First-principles data

RPBE at r²SCAN's lattice predicts that C_Si–V_Si in β-Si3N4 (charge -4, C1 symmetry, local vibrational mode: the 2nd highest of 2 found about its light atoms, in a phonon gap) (remark: its lab check passed, but had no case like this; the structure may be metastable in r2SCAN; further local modes may be missing; may lie within the host's longitudinal optical band) has a wave number within the harmonic approximation of 761 cm^-1.
r²SCAN-D4//PBE0-D3(BJ) predicts that the gas-phase reaction Pt(PMe3)3 → Pt(PMe3)2 + PMe3 (remark: not checked against measurements) has a bond dissociation energy at 298 K (as an enthalpy) of 104.0 kJ/mol.
r2SCAN meta-GGA gives the point defect V_Cu in Cu3Al (space group Pmmn) (a < b setting) (remark: not checked against measurements) an activation volume for migration along the a axis of 2.4 Å3, a Vineyard attempt frequency along a of 5.7 THz and an imaginary mode frequency at the transition state (absolute value), hop along a of 2.9 THz.
RPBE on r²SCAN+rVV10 geometries predicts that single V atom on freestanding pristine monolayer PtSe2 in the 1T phase (remark: not checked against measurements; a trap on the path costs more to leave) has an out-of-plane migration barrier through the layer from the landing site of 0.28 eV.
r²SCAN+rVV10 predicts that HfF4 on amorphous SiO2 bearing 4.1 nm⁻² F (associative (non-dissociative) adsorption at 0.69 nm⁻²) (remark: not checked against measurements; one small patch, and a learned potential made the glass; the surface is metastable, as it has a lower form) has a binding energy to the surface (negative if bound) of -0.80 eV.
r²SCAN+rVV10 predicts that the reaction InMe3 → InMe2* + Me* (dissociative adsorption) on clean copper (111) surface (in-plane supercell area 0.88 nm²) (remark: not checked against measurements) has an adsorption energy before reaction, E(adsorbed) − E(separated) of -1.14 eV and a reaction energy from separated reactants to product of -1.77 eV.
r²SCAN on r²SCAN+rVV10 geometries gives one N2 molecule in OSG (SiCOH) with a Si-CH2-Si to Si-O-Si ratio of 1:3 (Si32C16O48H32 cell) (remark: not checked against measurements; the glass is a bond-switching model; in some cells the top is approximate, as no saddle converged) an activation energy for permeation, from the gas phase to the top of the easiest path through the glass (median of 5 cells) of 0.78 eV and a diffusion energy barrier ΔE_diff (top of the easiest pathway through the glass, with the lowest-energy site as zero), median value for 5 cells of 0.83 eV.
optB88-vdW//rev-vdW-DF2 gives surface decomposition of CH3C(CH)NCH* to CH2C(CH)NCH* + H* on the Si termination of CoSi2(111) (remark: the same calculation in rev-vdW-DF2 missed its lab check) an activation energy from the adsorbed reactant of 1.07 eV.
scalar-relativistic CCSD(T) gives an isolated pair of neutral Ag and Tl atoms (lowest electronic state found, relative to the separate atoms) (remark: not checked against measurements; lacks spin-orbit coupling, which matters here) an energy relative to the separated atoms at R = 1.2 Å of 137.8 eV, an energy relative to the separated atoms at R = 1.3 Å of 90.79 eV, an energy relative to the separated atoms at R = 1.4 Å of 59.34 eV, an energy relative to the separated atoms at R = 1.5 Å of 38.33 eV, an energy relative to the separated atoms at R = 1.6 Å of 24.43 eV and an energy relative to the separated atoms at R = 1.8 Å of 9.098 eV.
LAK on r²SCAN geometries predicts that an O atom (bonded to 3 In; 3.48 Å from the defect) at an O vacancy (charge 0; the missing O was bonded to 2 In, 1 Ga and 1 Zn; nearest metals Ga at 1.7 Å, In at 2.0 Å, In at 2.2 Å, Zn at 2.2 Å and Zn at 3.1 Å) in amorphous In-Ga-Zn oxide (In:Ga:Zn = 2:1:1) (remark: such values missed their lab check; a learned potential made the glass; it may ionize in a larger cell) has an oxygen-17 quadrupolar coupling C_Q of 3.65 MHz.
r2SCAN meta-GGA gives a Ga atom (bonded to 4 O; to 5 O without the defect; 3.21 Å from the defect) at interstitial H (charge -1; as a hydroxyl; nearest metals Ga at 2.6 Å, Zn at 2.6 Å, Ga at 2.7 Å, Zn at 2.7 Å and In at 3.0 Å) in InGaZnO4 (amorphous, quench rate = 270 K/ps) (remark: such values missed their lab check; a learned potential made the glass; it may ionize in a larger cell; metals trap two of the electrons, and in HSE06 such forms are almost never as stable as charge +1; includes a lasting rearrangement of the glass) a quadrupole interaction constant C_Q of the ⁷¹Ga nucleus of 24.0 MHz and a quadrupolar asymmetry parameter ηQ of 0.71.
r²SCAN+rVV10//rev-vdW-DF2 gives the reaction Ru(dmbd)* + O* → Ru* + CH3C(CH2)C(CH2)(CH3)O* on Ru(0001) (dmbd: 2,3-dimethylbutadiene) (remark: this method puts whole depositions too far uphill) a reaction energy for separately adsorbed reactants and products of 1.22 eV.
PW6B95-D3(BJ)//ωB97X-D3(BJ) gives the pre-reaction complex of the gas-phase insertion SiH2Cl2 + SiH2 → SiH3SiHCl2 (S = 0) (remark: not checked against measurements) an enthalpy change from the free reactants at 298 K of -45.6 kJ/mol.
ωB97M-V//ωB97X-D3(BJ) predicts that the gas-phase dissociation HfCl4(SMe2)⁺ → HfCl3(SMe2) + Cl⁺ (remark: not checked against measurements) has a reaction energy for dissociation at 0 K of 9.10 eV.
r²SCAN+rVV10 predicts that tetragonal (P42/nmc) ZrO2 with In on 6.25% of the cation sites and Nb on 6.25% of the cation sites (stress-free, one quasi-random Zr28In2Nb2O64 cell) (remark: not checked against measurements) has a shortest pseudocubic lattice parameter of 5.078 Å, an intermediate-length cell edge in the pseudocubic setting of 5.083 Å and a maximum pseudocubic lattice parameter of 5.224 Å.
RPBE//r²SCAN+rVV10 gives the reaction Zn(Me2amd)* + H(Me2amd)(g) → Zn(Me2amd)2* + H* (on O) (Me2amd = N,N'-dimethylacetamidinate) at a top Zn atom (originally bonded to 3 O) on unmodified (10-10) surface of B4-type (wurtzite) ZnO (1.34 nm² slab cell) (remark: not checked against measurements; a state may be metastable; crowded by its periodic images) a ligand uptake energy (negative = exothermic) of -0.45 eV.
harmonic transition-state theory on RPBE//rev-vdW-DF2 gives the reaction Ru(acac)* → Ru* + acac* on Al-terminated RuAl(100) (acac: acetylacetonate) (remark: no saddle, and the path may rise further) a log₁₀ of the forward rate constant kf (s⁻¹) at 200 °C of 9.6, a log₁₀ of the forward rate constant kf (s⁻¹) at 300 °C of 10.2 and a log₁₀ of the forward rate constant kf (s⁻¹) at 400 °C of 10.5.
scalar-relativistic LDA predicts that the F–La pair (neutral atoms, isolated) (lowest state identified, atoms colliding head-on, vs. initial relative kinetic energy) (remark: not checked against measurements) has a r_min(E = 1 eV) of 1.414 Å, a r_min(E = 3 eV) of 1.375 Å, a r_min(E = 10 eV) of 1.277 Å, a r_min(E = 30 eV) of 1.125 Å, a r_min(E = 100 eV) of 0.921 Å and a r_min(E = 300 eV) of 0.718 Å.
r2SCAN meta-GGA predicts that one F atom captured by the N monovacancy in TiN (space group Fm-3m) (6 Ti and 12 N around the fluorine atom) has a lowest of the three local vibrational mode energies of F (host atoms fixed) of 32 meV, an intermediate ħω of the three localized F modes in a rigid host lattice of 32 meV and an energy of the highest of the three local vibrational modes of F in a frozen host lattice of 32 meV.
RPBE//r²SCAN+rVV10 gives the etch step Cl(g) → Cl (on its neighbour Si), with the surface's Ge-Si (the named bond) parted (the first reaction of Cl• near the Ge-Si dimer bond of (*Si)2(*SiCl)GeCl; Ge in place of the reacting Si atom) on Si(100)-(2×1) slab fully Cl-capped at the dimers, one Cl per dimer atom (1.18 nm² slab cell) (remark: r2SCAN+rVV10 missed its lab check on barriers; another bond may react more easily; its electronic state is in doubt; semilocal DFT tends to lower or remove radicals' barriers; the etchant has already bound at the start; the path was followed in a higher electronic state; the saddle covers only part of the step; the saddle may be that of another motion) a reverse activation energy of 0.40 eV.
HSE06 ΔSCF on r²SCAN geometries gives a Zn atom (with a share of the trapped electrons; neighbours O at 1.93 and 1.98 Å; nearest metal Zn at 2.53 Å; 1.45 Å from the defect) at an O vacancy (charge 0; the missing O was bonded to 4 Zn; nearest metals Zn at 1.5 Å, Zn at 1.7 Å, Zn at 2.0 Å, Zn at 2.1 Å and Zn at 2.8 Å) in a-Ga-Zn-O (cation ratio Ga:Zn = 1:5) (remark: not checked against measurements; a learned potential made the glass) a Zn 2p XPS binding energy shift vs. the mean over Zn atoms in the defect-free film of 0.63 eV.
HSE06-D3//r²SCAN+rVV10 gives Ti(NMe2)4 adsorbed on fluorinated monoclinic ZrO2(-111), with 18.0 F per nm² (coverage 0.75 per nm², intact) (remark: not checked against measurements; the surface is metastable, as it has a lower form; a bond of the surface opens) a binding energy to the surface (negative if bound) of -1.33 eV.
r²SCAN+rVV10 predicts that indium cluster containing 4 atoms, supported on aluminum(111) (unreacted with the surface) (remark: this method missed its lab check; a larger cell may hold a lower, longer shape) has an energy of the heaped or upright form less the flat-lying form of 0.52 eV.
RPBE//rev-vdW-DF2 gives SiH2OH* → SiH2* + OH* on Mo(321) an activation energy from the adsorbed reactant of 0.56 eV.